3C-carborundum in F-43m, silicon-site yttrium by r2SCAN meta-GGA -> d_min(Y–C), q = 0 2.19 Å, Y dopant offset from the lattice site at q = 0 0.16 Å, d_min(Y–C), q = -1 2.21 Å, Y dopant offset from the lattice site at q = -1 0.02 Å
cubic diamond (carbon), substitutional yttrium impurity by DD-RSH-CAM -> d_min(Y–C), q = +2 1.93 Å, Y dopant offset from the lattice site at q = +2 0.35 Å, d_min(Y–C), q = +1 1.89 Å, Y dopant offset from the lattice site at q = +1 0.45 Å, d_min(Y–C), q = 0 1.92 Å, Y dopant offset from the lattice site at q = 0 0.33 Å